Simulation summary

gas-phase DEA reaction CI2 + e⁻ → CI + I⁻ by CCSD(T)//ωB97X-D3(BJ) (remark: not checked against measurements) => thermochemical threshold energy at 0 K -0.90 eV
α-quartz SiO2 [P3221], Re on Si's site, charge -1, spin 2, about C2 symmetry, nucleus: Re with 4 O at 1.95 to 1.98 Å, part of the defect and with the most spin by PBEsol on HSE06 geometries (remark: transition-metal guests' couplings missed their lab check; the ground state is unsure; the orbital term is left out, and may be large) => isotropic ¹⁸⁷Re hyperfine coupling a 1045 MHz, axial ¹⁸⁷Re hyperfine coupling b (A∥ = a + 2b) -11.3 MHz
monoclinic HfO2, hafnium self-interstitial (Hf_{i}), spin-polarized, total moment 1 μB at charge state +3 and 0 μB at charge state +2 by DFT-HSE06 (remark: the host also self-traps holes; such values missed their lab check) => emission width at 0 K (hole capture at charge +2) 0.45 eV
P-4m2 phase of Si3Ge in which nitrogen substitutes for 4.17% of the silicon atoms (1.5×10²¹ dopants per cm³), ordered alloy, periodic array of neutral dopants, site beside 4 Si, at the undoped r2SCAN lattice, site symmetry m, no spin-orbit coupling by LAK on r2SCAN geometries (remark: not checked against measurements; another form is close in energy, and other methods may prefer it) => energy of the conduction valley at 0.33 of the way from Γ to Z relative to the band edge (undoped host) 0.156 eV, change on doping in the energy of the conduction valley at 0.33 of the way from Γ to Z relative to the band edge -0.033 eV